Calculated properties

formula & space group & system & functional & cell volume per atom [Å³/atom] \\
\hline
FeMnNi2 & Pmmm & -2.4% uniaxial strain along [001] & PET-OMat-S (machine-learned potential) & 12 \\